Calculated properties

Within r2SCAN-D4//ωB97X-D3(BJ), the gas-phase dissociative ionization e⁻ + Co(acac)(C2H4) → Co(C2H4)⁺ + acac + 2 e⁻ (acac: acetylacetonato) (remark: not checked against measurements) is found to have a thermochemical threshold energy at 0 K of 11.18 eV.

the gas-phase ion-pair formation e⁻ + Se(SMe)2 → Se(SMe)⁻ + SMe⁺ (rearranged) + e⁻ was studied in B2GP-PLYP-D3(BJ)//ωB97X-D3(BJ) (remark: not checked against measurements), where its thermochemical threshold energy at 0 K equals 8.22 eV.

Within r2SCAN-D4//ωB97X-D3(BJ), the gas-phase dissociative electron attachment e⁻ + CoCp(NMe3) → Co(NMe3) + Cp⁻ (remark: not checked against measurements) is found to have a thermochemical threshold energy at 0 K of 1.85 eV.

Within r2SCAN-D4//ωB97X-D3(BJ), the gas-phase dissociative ionization of ScCl3(thf) forming the ScCl3⁺ ion and neutral tetrahydrofuran plus 2 e⁻ (thf: tetrahydrofuran) (remark: not checked against measurements) is found to have a thermochemical threshold energy at 0 K of 12.30 eV.